Formula  Case  Theory  Remark  Transition-state energy referenced to the vapour-phase reactant [eV]
the reaction N2H4* → 2 NH2* on Ir(211) precovered with 1.6 acac per nm²  1.82 nm² cell, acac: acetylacetonate  r2SCAN+rVV10//rev-vdW-DF2  the same calculation in rev-vdW-DF2 missed its lab check on clean surfaces' barriers; the layer has a lower arrangement that the search missed; the layer rearranges into a higher form than its reference, and a lower one may exist; the search may have missed a lower arrangement of the layer; any barrier to entering the layer is left out  -1.88